Computed values

Formula & System & Functional & Remark & Result \\
\hline
a-SiO$_2$ (4.1 OH/nm²) & reaction O-[C5H15N2Si]* + MoCl5 → O-MoCl4* + [C5H15N2Si]Cl at a full inhibitor layer of tris(dimethylamino)(methyl)silane (bound by SiMe(NMe2)3 + H* → SiC5H15N2* + C2H7N; 1.4 per nm²), less one molecule per cell,, supercell area of 1.45 nm² & r2SCAN+rVV10 & not checked against measurements; one patch of a glass that a learned potential made; the slab has a lower form & ΔE‡ relative to the separated reactants 1.72 eV; activation energy E$_a$ referenced to the adsorbed state 3.05 eV; energy of the adsorbed products relative to the separated reactants -0.20 eV; reaction energy between isolated reactants and isolated products 0.42 eV \\
a-Si$_3$N$_4$ with 4.3 NH$_2$/nm² and 4.3 NH/nm² & reaction [C5H7O2]* + RuO4 → [C5H7O2]O2RuO2* at a full inhibitor layer of acetylacetone (enol) (bound by Hacac + NH2* → C5H7O2* + NH3; 3.4 per nm²), supercell area of 1.16 nm² & r2SCAN+rVV10 & not checked against measurements; its edge-sharing tetrahedra may be unusually reactive; one patch of a glass that a learned potential made; the slab has a lower form & ΔE‡ relative to the separated reactants -0.31 eV; activation energy E$_a$ referenced to the adsorbed state 0.18 eV; energy of the adsorbed products relative to the separated reactants -1.84 eV \\
bare Ru(0001) surface & reaction HfCp2Cl2 → C10H9Cl2Hf* + H* (by C-H scission; HfCp2Cl2 = dichlorobis(cyclopentadienyl)hafnium) at a full inhibitor layer of acetic acid (bound by AcOH → C2H3O2* + ½ H2; 7.6 per nm²), less one molecule per cell,, supercell area of 1.57 nm² & rev-vdW-DF2//r2SCAN+rVV10 & not checked against measurements & ΔE‡ relative to the separated reactants 2.26 eV; activation energy E$_a$ referenced to the adsorbed state 2.67 eV; transition-state energy difference between the inhibited and uninhibited surfaces (inhibited − uninhibited, each at its best site) 3.87 eV; energy of the adsorbed products relative to the separated reactants 2.10 eV \\
amorphous Al2O3 with 7.2 OH per nm² & reaction [CH3S]* + MoCl5 → Cl* + [CH3S]MoCl4 at a full inhibitor layer of methanethiol (bound by MeSH + OH* → CH3S* + H2O; 4.5 per nm²), less one molecule per cell,, 1.11 nm² cell & r2SCAN+rVV10 & not checked against measurements; an unconfirmed saddle; one patch of a glass that a learned potential made; the slab has a lower form & ΔE‡ relative to the separated reactants -1.30 eV; activation energy E$_a$ referenced to the adsorbed state 0.39 eV \\